Computed values

Compound  System  Functional  Remark  Result
bare, unpassivated (100) TiN  O atom (bonded to H and C, and to Ti of the surface; donating an H bond to O) of intact adsorbed hexafluoroacetylacetone (enol), coverage 0.86 per nm²  PBEsol ΔSCF on r2SCAN+rVV10 geometries  its lab check passed, but had no case like this; at best metastable, as a reacted form is lower  Fermi-referenced O 1s XPS binding energy calibrated to a single measured peak 533.39 eV
α-cristobalite SiO2(101) with 4.9 single silanols per nm²  O atom (in C2H6AlO; bonded to H and Al; accepting an H bond from O) of the adsorbed product of the step O-AlEt2* + H2O → O-AlEt(OH)* + C2H6 (earlier: AlEt3 monomer binds at O-H and loses Et as C2H6), coverage 0.61 per nm²  HSE06 ΔSCF on r2SCAN+rVV10 geometries  its lab check passed, but had no case like this; the product may have lower forms  O 1s BE (vs. E$_{vac}$ of the adsorbate-free surface, one-point calibration to experiment) 537.63 eV; E$_B$(O 1s) − E$_B$(substrate O 1s) -0.33 eV
clean (0001) face of Al$_2$O$_3$ in the alpha phase  surface O atom (bonded to 3 Al, and to Cl of the adsorbate; 0.1 Å below the adsorbate-free surface's top heavy atom) beside reacted Cl2 (split into Cl (on O) and Cl (on Al)), coverage 0.73 per nm²  PBEsol ΔSCF on r2SCAN+rVV10 geometries  its lab check passed, but had no case like this; other products may be lower; less sure, as electrons probably drifted into a level that the hole pulls down  O 1s BE (vs. E$_{vac}$ of the adsorbate-free surface, one-point calibration to experiment) 538.22 eV; E$_B$(O 1s) − E$_B$(substrate O 1s) 2.75 eV
Pt(111), with a quarter layer of O in fcc hollows (2×2)  surface O atom (bonded to 3 Pt; level with the surface's top heavy atom; one of 4 alike)  RPBE ΔSCF on r2SCAN+rVV10 geometries  -  Fermi-referenced O 1s XPS binding energy calibrated to a single measured peak 530.30 eV
gaseous hexacarbonylmolybdenum (Mo(CO)6)  O atom (bonded to C; one of 6 alike), isolated molecule  RPBE ΔSCF on r2SCAN+rVV10 geometries  its lab check passed, but lacked some of these elements  O 1s core ionization energy (vacuum-level reference, calibrated using one measured peak) 539.57 eV; ΔBE(O 1s) vs. gas-phase H$_2$O (reference O bonded to 2 H) -0.33 eV
am-HfO$_2$ with a surface OH concentration of 6.7 per nm²  surface O atom (bonded to 2 Hf, and to C of the adsorbate; accepting an H bond from O; 1.8 Å below the adsorbate-free surface's top heavy atom) beside intact adsorbed hexafluoroacetylacetone (enol), coverage 0.84 per nm²  PBEsol ΔSCF on r2SCAN+rVV10 geometries  its lab check passed, but had no case like this; one small patch, and a learned potential made the glass; at best metastable, as a reacted form is lower; a bond of the surface opens  O 1s BE (vs. E$_{vac}$ of the adsorbate-free surface, one-point calibration to experiment) 536.45 eV; E$_B$(O 1s) − E$_B$(substrate O 1s) 1.94 eV
gaseous butanol (BuOH)  O atom (bonded to H and C), isolated molecule  PBEsol ΔSCF on r2SCAN+rVV10 geometries  -  O 1s core ionization energy (vacuum-level reference, calibrated using one measured peak) 538.71 eV; ΔBE(O 1s) vs. gas-phase H$_2$O (reference O bonded to 2 H) -1.19 eV
Si(100)-(2×1), with one OH and one H on each dimer, and every OH on the same side of the row  O atom (in a molecule with no bond to the surface; bonded to H and C; accepting an H bond from O, donating an H bond to O) of intact adsorbed EtOH, coverage 0.85 per nm²  r2SCAN ΔSCF on r2SCAN+rVV10 geometries  -  O 1s BE (vs. E$_{vac}$ of the adsorbate-free surface, one-point calibration to experiment) 537.14 eV
Ru(0001), with a quarter layer of O in hcp hollows (2×2)  O atom (in C7H5O2Ru; bonded to C, and to Ru of the surface; one of 2 alike) of reacted RuCpEt(CO)2 (split into C7H5O2Ru (on Ru) and C2H5 (on Ru)), coverage 0.99 per nm²  RPBE ΔSCF on r2SCAN+rVV10 geometries  its lab check passed, but had no case like this; other products may be lower  Fermi-referenced O 1s XPS binding energy calibrated to a single measured peak 531.12 eV
hydroxylated m-ZrO$_2$($\bar{1}$11) at a bridging OH coverage of 4.5 nm⁻²  surface O atom (bonded to Zr, and to Si of the adsorbate; accepting an H bond from O; 0.4 Å above the adsorbate-free surface's top heavy atom) beside the adsorbed product of the step O-H* + SiCl4 → O-SiCl3* + HCl, coverage 0.75 per nm²  r2SCAN ΔSCF on r2SCAN+rVV10 geometries  its lab check passed, but had no case like this; the product may have lower forms  O 1s BE (vs. E$_{vac}$ of the adsorbate-free surface, one-point calibration to experiment) 535.58 eV; E$_B$(O 1s) − E$_B$(substrate O 1s) 0.92 eV; initial-state term of ΔE$_B$(O 1s) relative to the substrate line 0.16 eV; screening component of the substrate-referenced oxygen 1s binding-energy shift 0.76 eV
uncovered (111) face of rhodium  O atom (in CO; bonded to C; one of 2 alike) of reacted dicobalt hexacarbonyl tert-butylacetylene (split into C10H10Co2O4 (on Rh) and 2 × CO (on Rh)), coverage 1.01 per nm²  r2SCAN ΔSCF on r2SCAN+rVV10 geometries  its lab check passed, but had no case like this; other products may be lower  Fermi-referenced O 1s XPS binding energy calibrated to a single measured peak 530.29 eV
pristine wurtzite ZnO(10$\bar{1}$0)  O atom (in ClMoO2; bonded to Mo, and to Zn of the surface) of the adsorbed product of the step MoO2Cl2 → MoO2Cl* + Cl*, coverage 0.75 per nm²  HSE06 ΔSCF on r2SCAN+rVV10 geometries  its lab check passed, but had no case like this; the product may have lower forms; less sure, as electrons probably drifted into a level that the hole pulls down  O 1s BE (vs. E$_{vac}$ of the adsorbate-free surface, one-point calibration to experiment) 536.24 eV; E$_B$(O 1s) − E$_B$(substrate O 1s) 0.87 eV
bare MgO(100)  surface O atom (bonded to C of the adsorbate; 3.5 Å above the adsorbate-free surface's top heavy atom) beside reacted CF2 (split into CO (with O from the slab, on Mg) and 2 × F (on Mg)), coverage 0.71 per nm²  r2SCAN ΔSCF on r2SCAN+rVV10 geometries  its lab check passed, but had no case like this; other products may be lower; less sure, as electrons probably drifted into a level that the hole pulls down  O 1s BE (vs. E$_{vac}$ of the adsorbate-free surface, one-point calibration to experiment) 538.97 eV; E$_B$(O 1s) − E$_B$(substrate O 1s) 5.10 eV; screening component of the substrate-referenced oxygen 1s binding-energy shift 0.96 eV
SiO$_2$ film on (11$\bar{2}$0)-oriented 4H-SiC  mean line of the regular O atoms inside the amorphous SiO2 in a stack  PBEsol ΔSCF on HSE06 geometries  one small model of the interface  BE(O 1s) from the valence-band edge E$_V$ of 4H-SiC after calibration against a single measured line 531.57 eV
amorphous HfO$_2$ capacitor with TiN(001) electrodes and 5.2 excess O atoms per nm²  added O atom (bonded to 5 Ti at 2.08 to 2.20 Å; 2.3 Å into the electrode from the electrode's outer plane) at interstitial O (2.3 Å into the electrode from the electrode's outer plane) in a stack  LAK ΔSCF on r2SCAN geometries  atoms' shifts narrowly missed their lab check; one small model of the interface; the stack has a lower, rebuilt form; includes a wider rearrangement of the stack  XPS binding energy of O 1s with respect to the Fermi level, calibrated to a single experimental line 530.90 eV
gaseous nitric acid (HNO3)  O atom (bonded to N; one of 2 alike), isolated molecule  PBEsol ΔSCF on r2SCAN+rVV10 geometries  -  O 1s core ionization energy (vacuum-level reference, calibrated using one measured peak) 540.56 eV; ΔBE(O 1s) vs. gas-phase H$_2$O (reference O bonded to 2 H) 0.66 eV